First-principles data

amorphous InGaZnO4 (a-InGaZnO4), Zn atom (bonded to 4 O; 3.66 Å from the defect) at an O vacancy holding one H (charge +1; as H on metal; the missing O was bonded to 3 In and 1 Ga; nearest metals In at 2.2 Å, Ga at 2.3 Å, In at 2.3 Å, In at 2.7 Å and Ga at 3.6 Å)
functional: r2SCAN meta-GGA
remark: such values missed their lab check; a learned potential made the glass
quadrupole coupling C_Q of ⁶⁷Zn: 17.6 MHz
field-gradient asymmetry η: 0.29